DFT results

1. AlPd2Y3 in P4/mmm, (110)-oriented surface, d_slab = 9.8 Å: GGA-PBEsol surface energy γ 1.17 J m⁻²
2. Ru2V5 in C2/m, (100)-oriented surface, d_slab = 4.6 Å: HISS (remark: doubtful: it includes the strain energy of another functional's geometry) surface energy γ 3.68 J m⁻²
3. Zn2Mg2Se3Te in Cm, (010)-oriented surface, d_slab = 6.3 Å: r²SCAN surface energy γ 0.46 J m⁻²
4. ZnHgSe2 in I-42d, (110)-oriented surface, d_slab = 10.4 Å: r2SCAN+SOC (remark: doubtful: it includes the strain energy of another functional's geometry) surface energy γ 0.30 J m⁻²
5. CsH in P63/mmc, (10-10) surface, 11.2 Å film: PET-OMAD-S+D3(BJ) (machine-learned potential) surface energy γ 0.33 J m⁻²
6. AlLaO3 in C2/c, (001)-oriented surface, d_slab = 11.3 Å: HSE (remark: doubtful: it includes the strain energy of another functional's geometry) surface energy γ 0.68 J m⁻²
7. LuZn2 in Imma, (110) surface, 7.3 Å film: PET-OMAD-S (machine-learned potential) surface energy γ 1.42 J m⁻²
8. Sn2Cu2Pd in P-6m2, (11-20)-oriented surface, d_slab = 8.8 Å: r2SCAN+SOC surface energy γ 0.75 J m⁻²
9. Mg2BaLi2Si2 in R-3m, (10-10)-oriented surface, d_slab = 5.2 Å: BLYP (remark: doubtful: it includes the strain energy of another functional's geometry) surface energy γ 0.84 J m⁻²
10. Al2Zn3Cu4 in P-3m1, (10-10)-oriented surface, d_slab = 10.8 Å: r²SCAN surface energy γ 1.36 J m⁻²
11. Sn3GeSe4 in P2/c, (010)-oriented surface, d_slab = 16.6 Å: GGA-PBEsol surface energy γ 0.33 J m⁻²
12. GaAgLa6 in I4/mmm, (100)-oriented surface, d_slab = 10.6 Å: PET-OMat-S (machine-learned potential) surface energy γ 0.57 J m⁻²
13. Ga5Ni4Ru in P4/mmm, (110)-oriented surface, d_slab = 8.3 Å: MACE-MPA-0 (machine-learned potential) surface energy γ 1.07 J m⁻²
14. CaPtSi in P21/c, (010) surface, 11.5 Å film: r²SCAN surface energy γ 1.13 J m⁻²
15. Ir4Rh3 in I4/mmm, (101) surface, 8.0 Å film: r²SCAN surface energy γ 2.87 J m⁻²
16. Na3Tl2Br5 in C2/m, (100) surface, 6.3 Å film: r2SCAN+SOC (remark: doubtful: it includes the strain energy of another functional's geometry) surface energy γ 0.23 J m⁻²
17. pyrite-type RhO2, (111)-oriented surface, d_slab = 8.3 Å: SevenNet-l3i5 (machine-learned potential) surface energy γ 1.32 J m⁻²
18. PdYAs in Pnma, (100)-oriented surface, d_slab = 6.9 Å: r2SCAN+D3(BJ)-ATM surface energy γ 1.63 J m⁻²
19. AuAl in Pnma, (100) surface, 6.2 Å film: SevenNet-0 (machine-learned potential) surface energy γ 0.74 J m⁻²
20. La3Pd2Si2N3 in I4/mmm, (100) surface, 3.9 Å film: HSE (remark: doubtful: it includes the strain energy of another functional's geometry) surface energy γ 1.00 J m⁻²
21. ZnBeS2 in I-42d, (110)-oriented surface, d_slab = 3.6 Å: r²SCAN surface energy γ 0.47 J m⁻²
22. Mo2C in P-31m, (10-10)-oriented surface, d_slab = 4.5 Å: PET-OMAD-S (machine-learned potential) surface energy γ 3.28 J m⁻²
23. LaFe2AlO6 in Imm2, (100) surface, 11.1 Å film: GGA-PBEsol (remark: doubtful) surface energy γ 1.01 J m⁻²
24. IrRhZnSi in F-43m, (110) surface, 8.4 Å film: GGA-PBEsol surface energy γ 1.53 J m⁻²